melt-quenched amorphous La2O3-doped ZrO2 (17.6 mol% La2O3)
functional: r2SCAN+rVV10
remark: a learned potential made the glass
harmonic vibrational heat capacity per unit mass at 100 K: 0.175 J g⁻¹ K⁻¹
harmonic vibrational heat capacity per unit mass at 150 K: 0.265 J g⁻¹ K⁻¹
harmonic vibrational heat capacity per unit mass at 200 K: 0.332 J g⁻¹ K⁻¹
harmonic vibrational heat capacity per unit mass at 250 K: 0.380 J g⁻¹ K⁻¹
harmonic vibrational heat capacity per unit mass at 300 K: 0.414 J g⁻¹ K⁻¹
harmonic vibrational heat capacity per unit mass at 400 K: 0.455 J g⁻¹ K⁻¹

amorphous Fe62B16Co12Si10
functional: DFT-r2SCAN
remark: a learned potential made the glass
harmonic vibrational heat capacity per unit mass at 500 K: 0.508 J g⁻¹ K⁻¹
harmonic vibrational heat capacity per unit mass at 600 K: 0.517 J g⁻¹ K⁻¹

melt-quenched amorphous Te79S14Sb7
functional: r2SCAN+rVV10
remark: a learned potential made the glass
harmonic vibrational heat capacity per unit mass at 100 K: 0.178 J g⁻¹ K⁻¹
harmonic vibrational heat capacity per unit mass at 150 K: 0.197 J g⁻¹ K⁻¹
harmonic vibrational heat capacity per unit mass at 200 K: 0.206 J g⁻¹ K⁻¹
harmonic vibrational heat capacity per unit mass at 250 K: 0.210 J g⁻¹ K⁻¹
harmonic vibrational heat capacity per unit mass at 300 K: 0.213 J g⁻¹ K⁻¹
harmonic vibrational heat capacity per unit mass at 400 K: 0.215 J g⁻¹ K⁻¹

melt-quenched amorphous S35Sb33Ge32
functional: r2SCAN+rVV10
remark: a learned potential made the glass
harmonic vibrational heat capacity per unit mass at 500 K: 0.326 J g⁻¹ K⁻¹
harmonic vibrational heat capacity per unit mass at 600 K: 0.328 J g⁻¹ K⁻¹

a-Fe85.4B13.2Hf1.4
functional: DFT-r2SCAN
remark: a learned potential made the glass
harmonic vibrational heat capacity per unit mass at 100 K: 0.232 J g⁻¹ K⁻¹
harmonic vibrational heat capacity per unit mass at 150 K: 0.326 J g⁻¹ K⁻¹
harmonic vibrational heat capacity per unit mass at 200 K: 0.379 J g⁻¹ K⁻¹
harmonic vibrational heat capacity per unit mass at 250 K: 0.411 J g⁻¹ K⁻¹
harmonic vibrational heat capacity per unit mass at 300 K: 0.431 J g⁻¹ K⁻¹
harmonic vibrational heat capacity per unit mass at 400 K: 0.455 J g⁻¹ K⁻¹

melt-quenched amorphous GeO2-Nb2O5-SiO2 (28.6 mol% SiO2 and 19 mol% Nb2O5, balance GeO2)
functional: r2SCAN+rVV10
remark: a learned potential made the glass; the cells have voids
harmonic vibrational heat capacity per unit mass at 100 K: 0.219 J g⁻¹ K⁻¹
harmonic vibrational heat capacity per unit mass at 150 K: 0.323 J g⁻¹ K⁻¹
harmonic vibrational heat capacity per unit mass at 200 K: 0.406 J g⁻¹ K⁻¹
harmonic vibrational heat capacity per unit mass at 250 K: 0.472 J g⁻¹ K⁻¹
harmonic vibrational heat capacity per unit mass at 300 K: 0.524 J g⁻¹ K⁻¹
harmonic vibrational heat capacity per unit mass at 400 K: 0.599 J g⁻¹ K⁻¹

a-Fe46Ni39B15
functional: DFT-r2SCAN
remark: a learned potential made the glass; some cells are partly ordered
harmonic vibrational heat capacity per unit mass at 100 K: 0.237 J g⁻¹ K⁻¹
harmonic vibrational heat capacity per unit mass at 150 K: 0.330 J g⁻¹ K⁻¹
harmonic vibrational heat capacity per unit mass at 200 K: 0.383 J g⁻¹ K⁻¹
harmonic vibrational heat capacity per unit mass at 250 K: 0.415 J g⁻¹ K⁻¹
harmonic vibrational heat capacity per unit mass at 300 K: 0.435 J g⁻¹ K⁻¹
harmonic vibrational heat capacity per unit mass at 400 K: 0.459 J g⁻¹ K⁻¹

melt-quenched amorphous ZnO-GeO2-HfO2-SnO2 (22 mol% GeO2, 17 mol% HfO2 and 12 mol% SnO2, balance ZnO)
functional: r2SCAN+rVV10
remark: a learned potential made the glass
harmonic vibrational heat capacity per unit mass at 500 K: 0.479 J g⁻¹ K⁻¹
harmonic vibrational heat capacity per unit mass at 600 K: 0.495 J g⁻¹ K⁻¹

amorphous Ge15S70Te15
functional: r2SCAN+rVV10
remark: a learned potential made the glass
harmonic vibrational heat capacity per unit mass at 100 K: 0.265 J g⁻¹ K⁻¹
harmonic vibrational heat capacity per unit mass at 150 K: 0.336 J g⁻¹ K⁻¹
harmonic vibrational heat capacity per unit mass at 200 K: 0.380 J g⁻¹ K⁻¹
harmonic vibrational heat capacity per unit mass at 250 K: 0.408 J g⁻¹ K⁻¹
harmonic vibrational heat capacity per unit mass at 300 K: 0.426 J g⁻¹ K⁻¹
harmonic vibrational heat capacity per unit mass at 400 K: 0.445 J g⁻¹ K⁻¹

a-Co0.9P0.1
functional: DFT-r2SCAN
remark: a learned potential made the glass; some cells are partly ordered
harmonic vibrational heat capacity per unit mass at 100 K: 0.237 J g⁻¹ K⁻¹
harmonic vibrational heat capacity per unit mass at 150 K: 0.322 J g⁻¹ K⁻¹
harmonic vibrational heat capacity per unit mass at 200 K: 0.366 J g⁻¹ K⁻¹
harmonic vibrational heat capacity per unit mass at 250 K: 0.391 J g⁻¹ K⁻¹
harmonic vibrational heat capacity per unit mass at 300 K: 0.406 J g⁻¹ K⁻¹
harmonic vibrational heat capacity per unit mass at 400 K: 0.422 J g⁻¹ K⁻¹

amorphous Sb35Ge13Se27Te25
functional: r2SCAN+rVV10
remark: a learned potential made the glass
harmonic vibrational heat capacity per unit mass at 100 K: 0.187 J g⁻¹ K⁻¹
harmonic vibrational heat capacity per unit mass at 150 K: 0.211 J g⁻¹ K⁻¹
harmonic vibrational heat capacity per unit mass at 200 K: 0.222 J g⁻¹ K⁻¹
harmonic vibrational heat capacity per unit mass at 250 K: 0.227 J g⁻¹ K⁻¹
harmonic vibrational heat capacity per unit mass at 300 K: 0.230 J g⁻¹ K⁻¹
harmonic vibrational heat capacity per unit mass at 400 K: 0.233 J g⁻¹ K⁻¹

amorphous Fe65Zr20Co9Si6
functional: DFT-r2SCAN
remark: a learned potential made the glass
harmonic vibrational heat capacity per unit mass at 100 K: 0.233 J g⁻¹ K⁻¹
harmonic vibrational heat capacity per unit mass at 150 K: 0.306 J g⁻¹ K⁻¹
harmonic vibrational heat capacity per unit mass at 200 K: 0.343 J g⁻¹ K⁻¹
harmonic vibrational heat capacity per unit mass at 250 K: 0.363 J g⁻¹ K⁻¹
harmonic vibrational heat capacity per unit mass at 300 K: 0.375 J g⁻¹ K⁻¹
harmonic vibrational heat capacity per unit mass at 400 K: 0.388 J g⁻¹ K⁻¹

a-Ti50Cu29B21
functional: DFT-r2SCAN
remark: a learned potential made the glass
harmonic vibrational heat capacity per unit mass at 100 K: 0.256 J g⁻¹ K⁻¹
harmonic vibrational heat capacity per unit mass at 150 K: 0.356 J g⁻¹ K⁻¹
harmonic vibrational heat capacity per unit mass at 200 K: 0.416 J g⁻¹ K⁻¹
harmonic vibrational heat capacity per unit mass at 250 K: 0.455 J g⁻¹ K⁻¹
harmonic vibrational heat capacity per unit mass at 300 K: 0.480 J g⁻¹ K⁻¹
harmonic vibrational heat capacity per unit mass at 400 K: 0.510 J g⁻¹ K⁻¹

melt-quenched amorphous B55C28N17 (2.530 g/cc)
functional: r2SCAN+rVV10
remark: a learned potential made the glass
harmonic vibrational heat capacity per unit mass at 500 K: 1.45 J g⁻¹ K⁻¹
harmonic vibrational heat capacity per unit mass at 600 K: 1.61 J g⁻¹ K⁻¹

melt-quenched amorphous SiO2-MgO (47 mol% MgO, balance SiO2)
functional: r2SCAN+rVV10
remark: a learned potential made the glass
harmonic vibrational heat capacity per unit mass at 500 K: 1.02 J g⁻¹ K⁻¹
harmonic vibrational heat capacity per unit mass at 600 K: 1.08 J g⁻¹ K⁻¹

melt-quenched amorphous B2O3-SiO2-CaO (35.1 mol% SiO2 and 12.2 mol% CaO, balance B2O3)
functional: r2SCAN+rVV10
remark: a learned potential made the glass
harmonic vibrational heat capacity per unit mass at 500 K: 1.11 J g⁻¹ K⁻¹
harmonic vibrational heat capacity per unit mass at 600 K: 1.20 J g⁻¹ K⁻¹